## AlCu in R-3m
revTPSS results
remark: doubtful: it includes the strain energy of another functional's geometry
relative energy vs. the P-1 polymorph: 98.12 meV atom⁻¹

## α-SnSe in Pnma
B3PW91 results
calculated band gap: 1.5 eV
experimental value: band gap 0.9 eV (orthorhombic)

## ScLuAl₂O₆ in I-42m
LDA results
volume: 9 Å3/atom

## Pd₃HgCd₃Sn in Pm, +1% biaxial strain in the (100) plane
PBE results
electronic density of states near the Fermi level (within about 0.2 eV): 0.333 states/eV per atom
average in-plane stress (σxx + σyy)/2 (tensile > 0): 1.480 GPa